Formula, Symmetry, System, Functional, Calculated E_gap [eV]
ordered Sn0.25Si0.75O2, "P3, #143", at 1.5 GPa, DFT-PBEsol, 3.45